Calculated properties

formula  space group  system  theory  remark  result
non-crystalline In–Ga–Zn oxide with [In]:[Ga]:[Zn] = 5:1:6  -  H atom (neighbours Zn at 1.86 Å (which has 3 O), In at 2.02 Å (5 O), In at 2.02 Å (2 O); nearest O at 2.70 and 2.71 Å) at an O vacancy holding one H (charge 0; as H on metal; the missing O was bonded to 2 In and 2 Zn; nearest metals In at 1.6 Å, In at 2.1 Å, Zn at 2.3 Å, Zn at 3.1 Å and Zn at 3.5 Å)  LAK on r2SCAN geometries  a learned potential made the glass; it may ionize in a larger cell; this form is never the stable one in HSE06  local s spin magnetization inside the PAW sphere 0.032 electrons
W replacing Ga, plus added F, near the interface of an amorphous HfO2 layer on amorphous InGaZnO4  -  a-InGaZnO4 side of interface 1, d = 2.8 Å  DFT-HSE06  one site in one model; a lower state of another sort isn't counted; its depth differs with its charge; not checked against measurements  E_b (positive if bound) vs. interstitial F 5.0 Å into amorphous InGaZnO4, E_F at the valence band maximum of amorphous InGaZnO4 0.70 eV; binding energy versus interstitial F 5.0 Å into amorphous InGaZnO4, positive if bound, E_F at the center of the a-InGaZnO4 band gap 0.70 eV; E_bind (> 0 if bound) relative to interstitial F 5.0 Å into amorphous InGaZnO4, E_F at CBM (a-InGaZnO4) 0.70 eV
gaseous TeMeCl  -  name: chloro(methyl)tellurium  binary-encounter-Bethe (BEB) theory on G0W0 levels//ωB97X-D3(BJ)  not checked against measurements  electron collisional ionisation rate coefficient in a Maxwellian plasma with kT_e = 2 eV 7.2e-16 m³/s; electron collisional ionisation rate coefficient in a Maxwellian plasma with kT_e = 3 eV 4.5e-15 m³/s; electron collisional ionisation rate coefficient in a Maxwellian plasma with kT_e = 5 eV 2.4e-14 m³/s; electron collisional ionisation rate coefficient in a Maxwellian plasma with kT_e = 10 eV 1e-13 m³/s
4H-SiC  -  C–Sc defect pair (C_i–Sc_Si), Si(k) site, total magnetization 0 μ_B (q = +1) and 1 μ_B (q = 0)  HISS  a lower electronic state was found; such values missed their lab check  photoluminescence linewidth at 0 K for recombination of a conduction-band electron with the defect in charge state +1 0.42 eV; luminescence band width at 0 K for capture of a hole by the defect with charge 0 0.48 eV
Au  Fm-3m  substitutional Re (Au site) at the 1/2⟨110⟩ dislocation of 60° character, b = 1/2⟨110⟩, line direction ⟨110⟩, slip plane (111), defect spacing of 8.7 Å along the line  r2SCAN on PBEsol geometries  this method missed its lab check in other metals; only the best place tried, as it's hardly bound or is repelled  binding energy to the dislocation (positive = attractive) 0.04 eV
zinc blende InP  -  C–C defect pair (C_P–C_P), charge +1, spin 1/2, about Cs symmetry, nucleus: P with 4 In at 2.55 to 2.57 Å, 2.55 Å from the atom with the most spin, mean of 2 alike  DFT-HSE06  this charge is never the stable one; the isotropic part lacks core polarization  ³¹P HFC A_xx (principal value of smallest magnitude) 63.2 MHz; ³¹P A-tensor principal component of second-largest magnitude 64.7 MHz; largest-magnitude eigenvalue of A(³¹P) 104 MHz
wurtzite AlN  -  N–B defect pair (N_i–B_Al), spin-1/2 center with charge 0, near-Cs symmetry  r2SCAN on HSE06 geometries  -  net unpaired spin on all aluminum atoms combined 0.05 electrons; net unpaired spin on all boron atoms combined -0.01 electrons; net unpaired spin on all nitrogen atoms combined 0.95 electrons
non-crystalline In–Ga–Zn oxide with [In]:[Ga]:[Zn] = 5:1:3  -  Ga atom (bonded to 4 O; 3.51 Å from the defect) at an O vacancy (charge 0; the missing O was bonded to 2 In and 2 Zn; nearest metals Zn at 1.6 Å, Zn at 1.7 Å, In at 2.0 Å, In at 2.3 Å and Ga at 3.3 Å)  DFT-r2SCAN  not checked against measurements; a learned potential made the glass; the structure isn't a minimum in HSE06; with the core hole its sign may differ  initial-state chemical shift of the Ga 1s binding energy from its mean in the defect-free film -0.07 eV; Ga 1s BE shift (initial state only, same atom, defective minus pristine) -0.02 eV
amorphous SiO2 with 4.1 F per nm²  -  N atom (bonded to 2 C and Hf, and to Si of the surface) of intact adsorbed Hf(NEtMe)4, coverage 0.69 per nm²  HSE06 ΔSCF on r2SCAN+rVV10 geometries  its lab check passed, but had no case like this; one small patch, and a learned potential made the glass; the surface is metastable, as it has a lower form  N 1s BE (vs. E_vac of the adsorbate-free surface, one-point calibration to experiment) 404.89 eV
a-Ga2O3  -  O atom (bonded to 3 Ga; 2.89 Å from the defect) at interstitial H (charge -1; as a hydroxyl; nearest metals Ga at 2.4 Å, Ga at 2.4 Å, Ga at 2.9 Å, Ga at 3.3 Å and Ga at 3.4 Å)  HSE06 on r2SCAN geometries  such values missed their lab check; a learned potential made the glass; metals trap two of the electrons; includes a lasting rearrangement of the glass  C_Q(¹⁷O) 4.57 MHz
single Pd adatom on a freestanding 1T-ZrSe2 monolayer  -  -  dielectric-dependent range-separated hybrid r2SCAN  depends on the cell's size; the defect holds the carrier little better than the perfect sheet does; one charge is never the lowest in HSE06 (negative U); such values missed their lab check  trap level E_t − E_v (0/+) -0.13 eV; donor ionization energy (0/+) 1.95 eV; position of the +1/0 defect transition level relative to E_vac -6.63 eV
Y-doped layered hexagonal ZnO with charge-compensating cation vacancies (Y on 8.33%, vacancies on 4.17% of cation sites), layers held flat  -  stress-free, Zn42Y4O48 SQS supercell, one configuration  HSE06 on r2SCAN+rVV10 geometries  not checked against measurements  relative energy with respect to the wurtzite phase 122.3 meV per formula unit
product complex of the gas-phase ligand exchange Ru(acac)2(CO)2 + AlH3 → RuH(acac)(CO)2 + AlH2(acac)  -  singlet; acac: acetylacetonate  ωB97X-D3(BJ)  -  ruthenium–oxygen distance for the bond that the reaction cleaves 3.54 Å; Ru-O MBO (bond broken on reaction) 0.00; aluminum–hydrogen distance for the bond that the reaction cleaves 4.09 Å; Al-H MBO (bond broken on reaction) 0.00; r(Ru–H) for the bond made in the reaction 1.61 Å; MBO of the Ru–H bond that forms in the reaction 0.90
single Si atom adsorbed on monolayer 1T-HfSe2  -  -  r2SCAN+rVV10  may depend on the cell and k-mesh  nearest-neighbour distance to Se at the preferred adsorption site 2.48 Å; height above the topmost atom of the clean surface at the most stable adsorption site 1.21 Å; Bader partial charge at the energetically preferred site 0.84 e; adatom local spin magnetic moment, magnitude, by Hirshfeld analysis at the energetically most favourable site 0.04 μB
step AlH3Cl* + ZrCl3* → ZrHCl3* + AlH2Cl* on ZrAl3(110) (D0_23 structure, Al-terminated)  -  -  harmonic transition-state theory on RPBE//rev-vdW-DF2  -  log10 of the forward rate constant in site⁻¹ s⁻¹ at 200 °C and unit coverages 12.8; log10 of the forward rate constant in site⁻¹ s⁻¹ at 300 °C and unit coverages 12.9; log10 of the forward rate constant in site⁻¹ s⁻¹ at 400 °C and unit coverages 13.0; log10 of the reverse rate constant in s⁻¹ at 300 °C, per site at unit coverages 5.5
monoclinic HfO2  -  substitutional Sr impurity at the Hf site, charge -1, spin 1/2, about C1 symmetry, nucleus: Sr with 7 O at 2.28 to 2.48 Å, part of the defect, 2.38 Å from the atom with the most spin  DFT-HSE06  this charge is never the stable one; the isotropic part lacks core polarization  ⁸⁷Sr hyperfine principal value A_1 (ordered by increasing magnitude) -11.4 MHz; intermediate-magnitude principal value of the ⁸⁷Sr hyperfine tensor -11.4 MHz; ⁸⁷Sr principal hyperfine coupling constant of largest magnitude -28.0 MHz